formula, symmetry, case, method, energy difference ΔE with respect to the unstrained lattice [meV per atom], shear stress [GPa]
MgZnCuInS4, I-4, +2.25% shear strain between [001] and [110], r²SCAN, 1.302, 0.879